With DFT-r2SCAN, we obtain for the recoil ejection of H2O from the surface of reconstructed a-Al<sub>2</sub>O<sub>3</sub> surface with OH (H<sub>2</sub>O launched as a whole along the outward normal, its O having 1 bond to surface Al and lying 1.98 Å below the outermost atom, 1.11 nm² surface cell, T = 0 K) (remark: a learned potential made the glass) an O–Al bond length to the surface before the recoil of 1.98 Å, an average length of the O-H bonds within the group before the kick of 0.99 Å, a net Bader (AIM) charge on the group in the pre-recoil state of -0.05 e, an initial Bader charge of the O recoil atom of -1.41 e and a pre-recoil average Bader net charge of the aluminum atoms bonded to it of 2.52 e.